BaSnO3 (perovskite), (001)-oriented film under +2% biaxial strain, space group P4/mmm / r2SCAN+rVV10 (remark: not checked against measurements) / effective coordination number (ECoN) of Sn: 6 / largest deviation of Sn from its ideal lattice site: 0.00 Å / largest deviation of O from its ideal lattice site: 0.00 Å
hcp Co, Cr substitutional / RPBE (remark: this method missed its lab check) / defect relaxation volume: 0.4 Å3 / biaxial strain coefficient of the formation energy, (001) plane, tensile strain positive: -28 meV/% / strain derivative of the defect formation energy under uniaxial tension along [100]: -8 meV/%